{"formula": "gaseous WF2Cl4", "case": "name: tetrachlorodifluorotungsten", "xc": "r2SCAN-D4//ωB97X-D3(BJ)", "remark": "not checked against measurements", "vertical ionization energy [eV]": 10.79, "IP_ad [eV]": 10.32, "vertical electron affinity EA_v [eV]": 3.55, "adiabatic electron affinity [eV]": 3.81, "vertical detachment energy (VDE) of the anion [eV]": 3.94}
{"formula": "[Ni(C7H3NO4)(H2O)3]⁰(aq)", "case": "octahedral, triplet, ligand bound by 2 carboxyl O and 1 ring N; ligand, in any protonation state: dipicolinate", "xc": "ωB97M-V/SMD//B3LYP-D4 with 12 explicit outer waters", "sum of IAO charges on the outer-shell water molecules [e]": 0.13}
{"formula": "one Au atom on free-standing monolayer GaSe with one Se vacancy in the upper face", "xc": "rev-vdW-DF2 on r2SCAN+rVV10 geometries", "remark": "the same calculation in r2SCAN+rVV10 missed its lab check; the highest hop lies on one face, not in the crossing", "transition-state energy for penetration relative to the free atom [eV]": -0.57, "ΔETS for passing through the sheet (ref. adatom on pristine sheet) [eV]": 0.30}
{"formula": "α-AlF3 (01-12) surface with one additional AlF3 unit on it", "case": "ligand transfer F* + AlCl2(CH3) → Cl* + AlFCl(CH3), which hands Cl to the added Al atom (originally bonded to 5 F), periodic surface cell, 1.92 nm² in area", "xc": "RPBE//r2SCAN+rVV10", "remark": "r2SCAN+rVV10 missed its lab check on barriers; a higher saddle may lie on the way; a lower path may exist; the barrier may be largely the molecule's release from another site", "forward activation barrier starting from the adsorbed reactant [eV]": 2.36, "ΔETS (relative to the separated reactants) [eV]": 1.34, "barrier for the reverse step, starting from the adsorbed products [eV]": 1.48, "overall activation energy with desorption included, taken as the largest climb from any state to a later one [eV]": 2.36}
{"formula": "reaction of H3O⁺(aq) with the SiCN model cluster Si(CH3)(NH2)2-NHSiH3 that hydrolyzes the Si–N bond", "case": "3 additional explicit H₂O, etchant at 1 mol L⁻¹, associative reaction path", "xc": "B3LYP-D4/C-PCM", "remark": "this method missed its lab check; probably overstates the barrier, as another protonated group would leave first; ωB97M-V's Si-N barriers are far below those from measured etch rates", "Gibbs free energy increase at 25 °C between the two points that define the ωB97M-V barrier [kJ mol⁻¹]": 64.6}
{"formula": "RuO2 adsorbed on Ru(0001) precovered with 7.9 CO per nm²", "case": "1.02 nm² cell", "xc": "r2SCAN+rVV10//rev-vdW-DF2", "remark": "the same calculation in rev-vdW-DF2 missed its lab check on clean surfaces", "E_ads (negative if bound) [eV]": -4.91, "change in adsorption energy relative to the clean surface (positive = weaker binding) [eV]": 0.59}
{"formula": "amorphous Ga-Zn oxide (Ga:Zn = 2:1)", "case": "H atom (neighbours Ga at 1.69 Å (which has 4 O), Ga at 1.76 Å (5 O); nearest O at 2.45 and 2.46 Å) at interstitial H (charge -1; as H on metal; nearest metals Ga at 1.7 Å, Ga at 1.8 Å, Ga at 3.2 Å, Ga at 3.3 Å and Ga at 3.6 Å)", "xc": "r2SCAN", "remark": "such values missed their lab check, which had only other elements; a learned potential made the glass; usually not the lowest form at this charge; includes a lasting rearrangement of the glass", "NQCC C_Q for ²H [MHz]": 0.054, "EFG asymmetry parameter η": 0.63}
{"formula": "non-crystalline Al2O3 with 7.2 surface OH groups per square nanometer", "case": "trimethylaluminium adsorbed on a full inhibitor layer of acetic acid (bound by AcOH + OH* → C2H3O2* + H2O; 5.4 per nm²), less one molecule per cell,, 1.11 nm² slab cell, gas phase at 10 Pa", "xc": "transition-state theory on rev-vdW-DF2//r2SCAN+rVV10", "remark": "not checked against measurements; one patch of a glass that a learned potential made; the reference layer relaxed to a lower form; the slab has a lower form; with estimated vibrations", "log10(θ) at adsorption-desorption equilibrium for the intact molecule, 250 °C, reactions ignored": -3.2}
{"formula": "the gas-phase dissociative electron attachment e⁻ + SiOF2 → SiOF + F⁻", "xc": "ωB97M-V//ωB97X-D3(BJ)", "remark": "not checked against measurements", "thermochemical threshold at 0 K [eV]": 2.82}
{"formula": "bixbyite In2O3", "case": "vacancy on the indium sublattice (V_{In}), charge +1, spin 1, on the In site with 6 O at a mean 2.19 Å, about C1 symmetry, nucleus: In with 6 O at 2.13 to 2.20 Å, 2.17 Å from the atom with the most spin", "xc": "HSE06", "remark": "a lower, rearranged state exists; the state is in doubt; the isotropic part lacks core polarization", "Fermi contact hyperfine parameter a of ¹¹⁵In [MHz]": -59.9, "anisotropic ¹¹⁵In hyperfine interaction constant b (A∥ = a + 2b) [MHz]": 0.46}
{"formula": "amorphous SiO2 with 4.1 OH per nm²", "case": "inhibitor layer of butylamine (bound by BuNH2 + OH* → C4H10N* + H2O), 1.45 nm² cell", "xc": "r2SCAN+rVV10", "remark": "this method missed its lab check on layers' densities and losses; one patch of a glass that a learned potential made; the slab has a lower form; this layer may not form", "reaction energy per added molecule from 0 to 0.7 per nm² [eV]": 0.05, "reaction energy per added molecule from 0.7 to 1.4 per nm² [eV]": 0.21, "reaction energy per added molecule from 1.4 to 2.1 per nm² [eV]": 0.20, "reaction energy per added molecule from 2.1 to 2.8 per nm² [eV]": 0.22}
{"formula": "monoclinic HfO2", "sg": "P21/c, monoclinic", "case": "molybdenum atom occupying a hafnium lattice site (Mo_{Hf}), charge -2, spin 1, about C1 symmetry, nucleus: Mo with 6 O at 2.06 to 2.36 Å, part of the defect and with the most spin", "xc": "HSE06", "remark": "transition-metal guests' couplings missed their lab check; this charge is never the stable one; the orbital term is left out, and may be large", "isotropic ⁹⁵Mo hyperfine coupling a [MHz]": 109, "axial ⁹⁵Mo hyperfine coupling b (A∥ = a + 2b) [MHz]": -12.4}
{"formula": "Br in place of one Al atom 2.4 Å below the Al(111) surface", "case": "Br relaxes off the site", "xc": "r2SCAN+rVV10 on rescaled rev-vdW-DF2 geometries", "remark": "the same calculation in rev-vdW-DF2 missed its lab check on pure metals; a whole plane shifted sideways, so it may depend on the slab's size", "substitution energy of Br for Al (Br referenced to gas-phase HBr minus ½ H2, Al to solid Al) [eV]": 2.13, "segregation energy relative to the equivalent site 4.7 Å below the surface (negative if this site is favored) [eV]": -0.41}
{"formula": "isolated neutral F–Ba atom pair", "case": "lowest electronic state found, positive when Ba carries the partial positive charge", "xc": "scalar-relativistic r2SCAN", "net electric dipole at a pair distance of 0.2 Å [D]": 3.21, "net electric dipole at a pair distance of 0.25 Å [D]": 2.02, "net electric dipole at a pair distance of 0.3 Å [D]": 2.92, "net electric dipole at a pair distance of 0.35 Å [D]": -1.50, "net electric dipole at a pair distance of 0.4 Å [D]": -0.85, "net electric dipole at a pair distance of 0.45 Å [D]": -0.52}
{"formula": "cubic Al3Sc", "sg": "Pm-3m, cubic", "case": "scandium-on-aluminum-site plus aluminum monovacancy pair", "xc": "r2SCAN", "remark": "this method missed its lab check on diffusion in compounds", "effective defect formation energy in the stoichiometric compound at 300 °C [eV]": 2.99}
{"formula": "reaction CH2NH2* → CH2* + NH2* on Mo/Si-terminated tetragonal MoSi2(110)", "xc": "rev-vdW-DF2", "length of the breaking C-N bond in the transition state [Å]": 2.24, "magnitude of the imaginary vibrational wavenumber at the saddle point, slab kept rigid [cm-1]": 345, "net charge on the adsorbate at the saddle point (Bader partitioning) [e]": -0.88, "ΔZPE‡ (forward) [eV]": -0.15}
{"formula": "amorphous InGaZnO_x (In/Ga/Zn molar ratio 2/2/1)", "case": "O atom (bonded to 1 In and 2 Ga; 2.76 Å from the defect) at interstitial H (charge -1; as H on metal; nearest metals In at 1.9 Å, In at 2.0 Å, In at 2.8 Å, In at 3.1 Å and In at 3.4 Å)", "xc": "r2SCAN", "remark": "not checked against measurements; a learned potential made the glass; usually not the lowest form at this charge; without the cell's charged background, about 0.2 eV higher per unit of positive charge; with the core hole its sign may differ", "initial-state contribution to the O 1s binding energy shift from the average over O atoms in the defect-free film [eV]": 0.04, "initial-state oxygen 1s core-electron binding energy minus that of the same atom without the defect [eV]": -0.17}
{"formula": "SiCl4 adsorbed on bare CoSi2(111), ending in a Si-Co-Si trilayer", "case": "coverage 0.91 per nm², intact", "xc": "rev-vdW-DF2", "remark": "not checked against measurements; at best metastable, as a reacted form is lower in r2SCAN+rVV10", "adsorption energy E_ads (negative = exothermic) [eV]": -0.38}
{"formula": "SiPh(OMe)3 adsorbed on β-Si3N4(0001) with 6.0 F and 6.0 NH per nm²", "case": "molecular adsorbate, areal density 0.67 nm⁻²", "xc": "r2SCAN+rVV10", "energy cost of deforming the surface to its adsorbed geometry [eV]": 0.04, "adsorbate contribution to the deformation energy [eV]": 0.05, "interaction energy of the strained adsorbate and surface in the distortion/interaction analysis [eV]": -0.90, "nonlocal correlation contribution to the adsorption energy (dispersion) [eV]": -0.48}
{"formula": "initially bare RuAl(110), after adsorbing 1.0 I per nm²", "case": "reaction 1/2 I2(g) → I(surface), 1.00 nm² cell", "xc": "r2SCAN+rVV10", "remark": "this method missed its lab check; its electronic state is in doubt; r2SCAN+rVV10's magnetism here may be an artefact", "mean energy of reaction for building up this coverage from zero [eV]": -2.32}
{"formula": "amorphous oxide of In and Zn in the atomic ratio 1:1", "case": "O atom (neighbours Zn at 1.93 Å (which has 5 O), In at 2.12 Å (6 O), In at 2.15 Å (6 O), In at 2.27 Å (6 O)), melt-quench model no. 3, without defects", "xc": "r2SCAN ΔSCF", "remark": "not checked against measurements; a learned potential made the glass", "ΔEB(O 1s) with respect to the pristine-film O average [eV]": -0.13}
{"formula": "SiCO glass without hydrogen (carbon content 9 at.%, represented by Si42C10O64)", "case": "one HCl molecule, most stable site in a single supercell, center 3.29 Å from the nearest unperturbed host atom, shortest guest–host distance d(H–O) = 2.17 Å, static", "xc": "r2SCAN+rVV10", "remark": "the glass is a bond-switching model; for the intact gas, which may also react with the glass", "molecular Bader charge [e]": 0.01, "separation of the bonded atoms in the molecule [Å]": 1.289, "maximum displacement d_max of any glass atom [Å]": 0.26, "strain energy E_strain of the host glass [eV]": 0.02}
{"formula": "uncoated TiN(100) substrate", "case": "ordered monolayer of the amine C8H19N (R-NH2 → RNH2*, R = octyl), coverage 4.48 molecules nm⁻², 2 per surface cell", "xc": "r2SCAN+rVV10 on rev-vdW-DF2 geometries", "remark": "this kind of calculation missed its lab check; such changes were mostly too negative", "change in work function after coating (Δφ) [eV]": -1.63}
{"formula": "amorphous InGaZnO_x (In/Ga/Zn molar ratio 2/3/1)", "case": "O atom (bonded to 2 In and 1 Ga; 3.96 Å from the defect) at an O vacancy (charge +2; the missing O was bonded to 1 In and 2 Ga; nearest metals In at 2.2 Å, Ga at 2.2 Å, Ga at 2.3 Å, In at 3.4 Å and Zn at 3.4 Å)", "xc": "r2SCAN", "remark": "such values missed their lab check; a learned potential made the glass", "¹⁷O quadrupole coupling C_Q (eQV_zz/h) [MHz]": 4.62, "EFG asymmetry parameter η": 0.41}